Calculated properties

P at the Σ17 (530)[001] symmetric tilt boundary in bcc Mo, areal solute density 1/0.87 nm⁻²
functional: GGA-PBEsol
remark: the same calculation in r2SCAN missed its lab check
minimum segregation energy over all sites, relative to a substitutional site in bulk Mo (negative if bound): -1.60 eV

silver at the coincidence-lattice interface between the (001) faces of Mo and TiN, solute on the most open Mo site, one per 0.79 nm², 8:9 cell match, 45° rotation, TiN strain -0.7% and -0.7%
functional: r²SCAN
remark: not checked against measurements; an idealized interface, with no sites tried inside the TiN
E_seg vs. substitutional solute in bulk Mo (E_seg < 0: segregation favored): -0.68 eV